DFT results

When K2CuRhCl6 [Fm-3m] is calculated with r2SCAN, the d$_{NN}$(Rh–Cl) is 2.38 Å, the d$_{NN}$(Cu–Cl) is 2.45 Å and the d$_{NN}$(K–Cl) is 3.42 Å.